Li$_2$CaBr$_4$ in C2/m; r²SCAN; mean atomic volume: 28.7 A^3/atom